Simulation summary

We ran r²SCAN on orthorhombic CsBrF2 [Pnnm, #58] (at 2 GPa) and found that its longest distance from F to its first shell of neighbours is 1.968 Å and its change in volume is -14.53 %.